Simulation summary

Formula & Symmetry & Case & Theory & Density of electronic states g(E) within roughly 0.4 eV on either side of the Fermi level [states/eV per atom] \\
\hline
ZrTiNb$_{2}$Si$_{8}$ & C222 & - & DFT (LDA) & 0.277 \\
TaRhCu$_{2}$ & I$\bar{4}$m2 & neutral Rh-on-Cu antisite (site 1 of 2), simulation box of 36 atoms & DFT (r2SCAN) & 0.502 \\